According to r2SCAN, antiperovskite Sc3InB (Pm-3m) has a K_0 of 83 GPa.